First-principles data

| Compound | System | Functional | Remark | Energy of dissociation at 0 K [eV] |
|---|---|---|---|---|
| gas-phase dissociation AlH2(OEt)⁻ → AlH2⁻ + OEt | - | ωB97M-V//ωB97X-D3(BJ) | not checked against measurements; a structure keeps a stray imaginary mode | 3.86 |
| the gas-phase dissociation HfF3(NH3)⁻ → HfF3⁻ + NH3 | - | ωB97M-V//ωB97X-D3(BJ) | not checked against measurements | 0.34 |
| bond cleavage in gaseous ZrI4⁻ yielding ZrI3⁻ and a neutral I atom | - | ωB97M-V//ωB97X-D3(BJ) | not checked against measurements; a ground state's spin is unsure | 3.60 |
| RuBr2(CO)2⁺ → Br⁺ + RuBr(CO)2 in the gas phase | - | ωB97M-V//ωB97X-D3(BJ) | not checked against measurements; a ground state's spin is unsure | 4.95 |
| AlHI⁺ → H⁺ + AlI in the gas phase | - | ωB97M-V//ωB97X-D3(BJ) | not checked against measurements | 7.82 |
| HfCl2(OH)⁺ + Cl dissociation pathway of isolated HfCl3(OH)⁺ | - | ωB97M-V//ωB97X-D3(BJ) | not checked against measurements | 1.56 |
| the gas-phase dissociation Mo(PhEt)2⁺ → Mo(PhEt) + PhEt⁺ | PhEt: ethylbenzene | ωB97M-V//ωB97X-D3(BJ) | not checked against measurements | 6.98 |
| gas-phase dissociation Ir(hfac)(C2H4)⁺ → Ir(C2H4)⁺ + hfac | hfac: hexafluoroacetylacetonato | ωB97M-V//ωB97X-D3(BJ) | not checked against measurements | 3.70 |